First-principles data

- bare W(110), O atom (bonded to H, and to 3 W of the surface) of intact adsorbed OH, coverage 0.88 per nm²: RPBE ΔSCF on r²SCAN+rVV10 geometries (remark: not checked against measurements) shift in O 1s core ionisation energy (binding energy plus adsorbate-free surface work function) relative to oxygen attached to 2 H in H$_2$O gas -2.53 eV
- TiN(001)/amorphous SiO$_2$/TiN(001) with an excess of 1.7 O atoms nm⁻², O atom (bonded to 2 Si at 1.68 to 1.71 Å and 1 Ti at 2.54 Å; 2.3 Å from the defect's centre; 2.3 Å into the amorphous SiO2 from the electrode's outer plane) at an O vacancy (2.0 Å into the amorphous SiO2 from the electrode's outer plane) in a stack: r²SCAN ΔSCF (remark: atoms' shifts narrowly missed their lab check; one small model of the interface) O 1s core-level shift (CLS) referenced to the same atom in the defect-free cell -0.28 eV
- non-crystalline HfO$_2$ layer over a non-crystalline In$_2$O$_3$ underlayer, O atom (bonded to 2 In at 2.06 to 2.10 Å and 1 Hf at 2.17 Å; 4.1 Å from the defect's centre; 1.4 Å into the amorphous In2O3 from the interface) at Al on In's site with added H (charge +1; 1.0 Å into the amorphous HfO2 from the interface) in a stack: PBEsol ΔSCF on HSE06 geometries (remark: atoms' shifts narrowly missed their lab check; one small model of the interface) O 1s core-level shift (CLS) referenced to the same atom in the defect-free cell -0.39 eV, contribution of initial-state effects to the oxygen 1s XPS shift compared with the same atom without the defect -0.58 eV, contribution of final-state screening to the oxygen 1s XPS shift compared with the same atom without the defect 0.19 eV
- non-crystalline ZrO$_2$ layer over a non-crystalline Al$_2$O$_3$ underlayer, O atom (bonded to 4 Zr at 2.13 to 2.27 Å; 2.3 Å from the defect's centre; 4.2 Å into the amorphous ZrO2 from the interface) at an O vacancy (charge 0; 5.5 Å into the amorphous ZrO2 from the interface) in a stack: r²SCAN ΔSCF on HSE06 geometries (remark: atoms' shifts narrowly missed their lab check; one small model of the interface) O 1s binding energy shift relative to the average inside the defect-free amorphous ZrO$_2$ 0.18 eV